Simulation summary

| crystal | symmetry | functional | cohesion energy [eV per atom] |
|---|---|---|---|
| PNF2 | Cmc21 | AFQMC | 4.384 |